First-principles data

RbV2HS2 (P4/mmm) by HSE06 => maximum local moment m_max 1.83 μ_B, magnetisation μ0M 0.00 T, energy change from FM to the most stable non-FM ordering -843 meV per magnetic atom